With DFT (r2SCAN), we obtain for Cd5Se4S in #119 an average volume per atom of 28.1 Å³ per atom.
Calculations on AlNiSc in #189 with DFT (r2SCAN) yield a bulk modulus B0 of 117 GPa.
With HSE06+D3, we obtain for AgGaSeS in Cc an average volume per atom of 22.3 Å³ per atom.
Calculations on Cs2GeO2 in #2 with G0W0 from r2SCAN (with r2SCAN's spin-orbit coupling added) yield a smallest direct bandgap in single-shot GW (G₀W₀) with spin–orbit effects of 3.55 eV and a theoretical difference between the direct and fundamental band gaps (G0W0+SOC) of 0.00 eV.
With PET-MAD, in a cluster expansion on structures that the potential relaxed and DFT didn't, we obtain for wurtz-kesterite ZnAg2SiS4 (pair: Ag Zn) a cluster-expansion ordering energy based on a machine-learned interatomic potential of 27 meV/atom.
Calculations on PbGeS2 in #14 with r2SCAN+rVV10 yield a shear modulus of 20 GPa and a Young modulus of 50 GPa.
With DFT (r2SCAN), we obtain for a CrB-type tantalum monoboride(131) slab a surface energy per unit area of 3.62 J m⁻².
With DFT (LDA), we obtain for hexagonal niobium diboride an enthalpy of formation of -0.78 eV/atom. Measurements on it find a formation enthalpy of -251 kJ/mol, or -0.8671 eV/atom (298 K).